Simulation summary

compound	space group	case	theory	remark	result
Co2La	I4_1/amd, no. 141	(112) slab	DFT-r2SCAN	-	surface energy 1.12 J/m2
Ca2RuO5	P212121	-	DFT-HSE06	-	energy of formation -1.94 eV/atom
VBO4	I41/amd	-	DFT-r2SCAN	-	energy of formation -2.34 eV/atom
MoCrB4	R-3m	j: 0.6, double counting: fixed, bands: r2scan, kelvin: 600	r2SCAN+DMFT at 600 K with J = 0.6 eV and a fixed double counting, paramagnetic	-	paramagnet's gap by DMFT 0.0 eV; paramagnet's largest lasting local moment along one axis by DMFT 0.82 μB; largest instantaneous local moment along one axis by DMFT 2.04 μB
Na3O12P3SnZn	Cc, no. 9	-	DFT-HSE06	-	energy of formation -2.18 eV/atom
Tb2Fe2Si2C	C2/m	-	DFT-r2SCAN	-	volume 15.8 Å³/atom
BeNiW	Pnma, no. 62	(001) slab, ISPIN = 1	DFT-r2SCAN	-	work function 4.36 eV
B2CoMo2	P4/mbm, no. 127	-	DFT-r2SCAN	the magnetic order is undecided	largest atomic moment 1.23 μB; magnetisation 0.00 T; size of the spin polarisation at Fermi level 0.00 %; lead of parallel spins over the best other order -3 meV per magnetic atom